First-principles data

Compound, Symmetry, Theory, Enthalpy of formation [eV atom⁻¹], measured
sodium holmium iridium germanide Na2Ho3Ir4Ge10, "P4/mbm, No. 127", r2SCAN meta-GGA, -0.58, -
strontium iridium oxide Sr3IrO6, "P21/c, No. 14", r²SCAN+rVV10, -2.34, -
Ni5Be4Si2, Immm, DFT-LDA, -0.51, -
orthorhombic MnP, -, r2SCAN meta-GGA, -0.56, formation enthalpy = -27 kcal/mol (298 K)
cesium scandium indium telluride Cs2Sc15In14Te31, "R3, No. 146", r²SCAN+rVV10, -1.01, -
Th2O2S, P-3m1, r2SCAN meta-GGA, -3.32, -
PdZr8As4Te8, R-3m, r2SCAN meta-GGA, -1.13, -
MoV7Ni8Sr2Ba2O32, "P1, No. 1", r²SCAN+U, -2.25, -
Mg26SnSe27, Fm-3m, HSEsol, -1.39, -
NbWO4, Pbcn, r²SCANh, -2.37, -
Al2CaBaLi2N4, "P21/c, No. 14", r2SCAN meta-GGA, -1.08, -
sodium magnesium copper silicide NaMgCuSi, "Pmn21, No. 31", r2SCAN meta-GGA, 0.03, -
ScSi2, Cmcm, r2SCAN meta-GGA, -0.51, -
Ba2Sc8Ir5Pd3 intermetallic, "I4/mmm, No. 139", GGA-PBEsol, -0.81, -
gallium molybdenum oxide Ga2MoO6, "Pbcn, No. 60", r²SCAN+rVV10, -2.09, -
monoclinic TaLaO4, -, HSE06 hybrid DFT, -3.36, -
cesium lanthanum telluride CsLaTe2, "Cmcm, No. 63", r²SCAN+rVV10, -1.72, -
Cd2(OH)F3·H2O, "P1, No. 1", r²SCAN+rVV10, -1.70, -
ZnO, Immm, HSE06 hybrid DFT, -1.46, "ZnO (hexagonal, P63mc): formation enthalpy = -350.5 kJ/mol (298 K)"
W4O21P4, "P1, No. 1", r²SCAN+U, -2.26, -
MoB2O6, "P2/m, No. 10", r2SCAN meta-GGA, -2.26, -
Ga3TeS2, "Cmcm, No. 63", HSE06 hybrid DFT, -0.65, -
rhodium arsenide Rh9As8, "Fm-3m, No. 225", r²SCAN+rVV10, -0.30, -
Y2GeS4, "Fd-3m, No. 227", r²SCAN+rVV10, -1.71, -